Calculated properties

BAlAsSb (space group Pmm2), neutral As vacancy, 32-atom cell, from the pure elements by PET-OMAD-S (machine-learned potential) -> formation energy 0.70 eV
marcasite-type copper diselenide, (010) slab, 18.7 Å film by DFT-PBEsol (remark: doubtful: it includes the strain energy of another functional's geometry) -> surface energy 0.32 J/m2
CaGe2 (space group P63mc), (11-20) surface, 8.0 Å film by DFT-PBE -> electron affinity 3.73 eV
Al3As2Sb (space group Imm2), (100) slab, 6.2 Å film by SevenNet-l3i5 (machine-learned potential) -> surface energy 0.58 J/m2
ScGaO3 (space group C2/m) by DFT (LDA) (remark: doubtful: it includes the strain energy of another functional's geometry) -> formation energy -3.07 eV/atom
cubic perovskite KNiF3 (space group Pm-3m), Co substituting for Ni, 1 in 6 by DFT-PBE -> net spin moment of the cell 1 μB, largest spin moment on one atom 2.433 μB
brucite (H2MgO2), two-dimensional crystal, 4 layers by r2SCAN+rVV10 -> theoretical band gap 4.11 eV
orthorhombic tridymite (SiO2) (space group C2221), (110) surface, 8.8 Å film by HSE06@PBE -> ionization energy 8.49 eV; vs lab value: SiO2 (amorphous): ionisation energy = 9.4 eV
zinc blende gallium phosphide, neutral gallium-on-phosphorus antisite, 32-atom cell by DFT-PBEsol -> mean outward shift of the defect site's first shell of neighbours 0.063 Å, largest shift of a host atom 0.063 Å
beta-NaFeO2-type lithium thiogallate, (010) slab, 15.8 Å film by PET-OMAD-S (machine-learned potential) -> surface energy 0.50 J/m2
zirconium titanate (ZrTiO4) (space group I-4m2), (100) slab, 7.8 Å film by DFT-HSE06 -> electron affinity 3.26 eV
D022-Ga3Ti, (100) slab, 7.6 Å film by PBE+rVV10L -> theoretical band gap 0.00 eV; vs lab value: bulk Ga3Ti (tetragonal, I4/mmm): band gap = 0 eV (a metal, no gap)